crystal, space group, case, method, remark, result
HfSn3S4Se4, P3m1, -, rVV10, doubtful: the gap is so narrow that the bands may be inverted, electron effective mass m* 0.53 m0
Cd8S6SeTe, R3m, -2% uniaxial strain along [0001], r2SCAN50, -, computed band-gap energy 2.92 eV
ordered Mg0.5Cd0.5SiSb2, I-4, -, HSE06, -, ΔHf -0.06 eV atom⁻¹
ordered Sc0.5Al0.5N, P3m1, "-2.25% uniaxial strain along [11-20], other dimensions held", DD-PBE0, -, computed band-gap energy 4.46 eV
Sn4Ge7Pb, P3m1, -, r2SCAN, -, minimum optical phonon frequency ω_min at the Γ point (imaginary modes negative) 26.23 1/cm
AgAl2S3I, Cm, on the lattice of AgGa2S3I, r2SCAN, -, minimum optical phonon frequency ω_min at the Γ point (imaginary modes negative) 29.50 1/cm
NbPt2, I4/mmm, -, mTASK, -, density of states N(E) averaged over approximately EF ± 0.2 eV 0.389 states/eV per atom; average Fermi velocity 5.676 10⁵ m/s
Ga2AlBP4, R3m, -0.75% biaxial strain in the (11-20) plane, HSE06, -, computed band-gap energy 1.62 eV